DFT results

| crystal | space group | case | theory | remark | change in relaxed work of separation per Ni atom (bulk-to-surface segregation energy, negative if embrittling) [eV] | relative change in relaxed work of separation with respect to the pure crystal [%] |
|---|---|---|---|---|---|---|
| Ir | Fm-3m | cleavage through a sheet of Ni on Ir sites in the (111) plane, 3.91 Ni per nm² or 1 per 4 primitive cells of the plane, neutral cell, cut between atomic planes 2.22 Å apart | RPBE on rescaled r²SCAN geometries | the same calculation in r2SCAN missed its lab check; may be of another magnetic state | -0.03 | -0.4 |